First-principles data

PBE+D3(BJ) predicts that Sn2TiSe6 (C2/m, no. 12) (-1.5% [010] uniaxial strain) has a lattice constant a of 13.44 Å, a lattice constant b of 3.677 Å, a lattice constant c of 8.858 Å, a density of 5.876 g/cm³, a mean distance to the nearest neighbour of 2.632 Å and a shortest distance from Ti to its first shell of neighbours of 2.576 Å. LDA predicts that Ta2ScYO8 (P2, no. 3) (+1.5% [100] uniaxial strain) has a lattice constant a of 5.038 Å, a lattice constant b of 5.391 Å, a lattice constant c of 5.109 Å, a density of 7.495 g/cm³, a mean distance to the nearest neighbour of 1.956 Å and a shortest distance from Y to its first shell of neighbours of 2.204 Å.